Simulation summary

CaTe [P63/mmc], (0001) surface by r²SCAN+rVV10 → ionisation energy 5.34 eV
Ba2CaSnTe4 [No. 166] by r2SCAN → magnetization M 0.00 Bohr magnetons per atom
ScSiTe3 [No. 148] by r²SCAN+rVV10 → modulus of rigidity 17.5 GPa, Young's modulus E 43 GPa
Ga4Ge9P10Te3 [No. 200] by r²SCAN+rVV10 → B0 80 GPa
CsSc2Ge2 [No. 139] by r²SCAN+rVV10 → magnetization M 0.00 Bohr magnetons per atom
Nb7C6 [No. 148], oxygen dissolved at low concentration by r2SCAN → solution energy of O on the C site -1.91 eV, ΔH_sol(O on C site) at saturation 1.64 eV, misfit volume of substitutional oxygen on the carbon sublattice -1.5 Å³
Ta2Si3As [No. 151] by r2SCAN → density 9.71 g/cm3, decomposition energy (negative if stable) 170 meV/atom, cohesive energy of the solid 5.80 eV per atom, density of states at the Fermi energy 0.26 per eV per atom
CeSnGe [No. 63] by PBEsol → enthalpy of formation -0.60 eV per atom
Ca3SiO5 [No. 160] by r2SCAN → density 3.31 g/cm3, decomposition energy (negative if stable) 130 meV/atom, cohesive energy of the solid 5.96 eV per atom; vs observed: density 3.139 g/cm³ (hatrurite, 298 K)
Cd2SiS4 [Fd-3m] by r²SCAN+rVV10 → volume 20.4 Å^3/atom
Sn7Ge3O20 [No. 65] by HSE06 → theoretical bandgap 2.60 eV
Fe3InN [Pm-3m], (310) surface by r2SCAN → work function φ 4.13 eV